First-principles data

1. amorphous InGaZnO4, Ga atom (bonded to 5 O; 3.43 Å from the defect) at an O vacancy (charge 0; the missing O was bonded to 1 In, 1 Ga and 1 Zn; nearest metals In at 1.6 Å, Ga at 1.6 Å, Zn at 2.7 Å, Zn at 3.1 Å and Ga at 3.4 Å): DFT-r2SCAN (remark: not checked against measurements; a learned potential made the glass; with the core hole its sign may differ) initial-state ΔBE(Ga 1s) vs. the Ga mean in the defect-free film -0.14 eV, Ga 1s binding energy shift in the initial-state approximation, relative to the same atom without the defect -0.14 eV